When a Zn atom (bonded to 4 O at 1.88 to 2.03 Å) in a-InGaZnO4 at a low density of 5.53 g/cm³ (defect-free, melt-quenched sample 2) is calculated with HSE06 on r2SCAN geometries (remark: such values missed their lab check; a learned potential made the glass), the zinc-67 quadrupolar coupling C_Q is -26.5 MHz.